Calculated properties

A neutral indium antisite on the antimony site (next to 3 Ga and 1 In) in Ga₃InAsSb₃ in R3m, no. 160 (simulation box of 32 atoms) was studied in r2SCAN meta-GGA, where its density of states within about 0.4 eV of the Fermi energy equals 0.165 states/eV per atom.
Silicon-site rhodium in zincblende SiGe (on 1 of 16 sublattice sites) was studied in r2SCAN meta-GGA, where its total spin magnetic moment of the cell equals 0.940 μ_B and its maximum local spin moment equals 0.286 μ_B.
The (010) surface of Tl5F3Br2 in C2/m (8.6 Å film) was studied in HSE06 hybrid DFT (remark: doubtful: it includes the strain energy of another functional's geometry), where its surface energy per unit area equals 0.04 J m-2.
Within r2SCAN meta-GGA, Sn₂PbCaTe₄ in Imma, no. 74 is found to have a unit cell dimension a of 9.091 Å, a unit-cell parameter b of 9.116 Å, a c-axis length of 12.88 Å, a density ρ of 6.192 g/cm3, an average nearest-neighbour interatomic distance of 3.201 Å and an average distance from Te to its 6 nearest neighbors of 3.219 Å.